Crystal & Space group & Case & Method & Result \\
\hline
MgZnO2 & P3m1 & (11-20) surface, 6.6 Å film & PBE+D3 & ionization potential 5.56 eV \\
Al$_2$Cu & C2/m, #12 & (001) slab, t$_{film}$ = 18.0 Å & DFT-PBE & surface energy 0.73 J/m² \\
Pt$_3$CoSi$_4$ & Cm, #8 & - & DFT-r2SCAN & volume 14.1 Å³ per atom \\
ReAg$_2$Cl$_6$ & R$\bar{3}$, #148 & - & DFT-PBE & largest spin moment on one atom 2.137 μB \\
Hg2ZnS2Se & P3m1 & (11-20) surface, 6.2 Å film & HSE06+D4 & calculated smallest direct gap 1.975 eV \\
SnSi3 & C2/m & (100) surface, 9.9 Å film, hydrogen-capped & AM05 & electron affinity 3.60 eV \\
Si$_2$CGe & P3m1, #156 & - & DFT (LDA) & density of states within about 0.4 eV of the Fermi level 0.163 states/eV per atom \\
LiSe & P6$_3$/mmc, #194 & - & DFT (LDA) & volume 18.0 Å³ per atom \\